First-principles data

- Ti3Ni2Zn in P4/mmm: r2SCAN meta-GGA theoretical energy gap 0.0 eV
- La2MnTiS6 in P21/c: HSE06 hybrid DFT theoretical energy gap 1.7 eV
- Rb2KLuCl6 in Fm-3m: HSE06 hybrid DFT theoretical energy gap 6.2 eV
- MoK2OCl5 in I4mm: HSE06 hybrid DFT theoretical energy gap 3.0 eV